Simulation summary

Ge$_{4}$Te$_{3}$Se [No. 221]
functional: SCAN
remark: doubtful: it includes the strain energy of another functional's geometry
ΔE$_{mix}$ vs. Fm-3m GeTe and Fm-3m GeSe: 22.25 meV atom⁻¹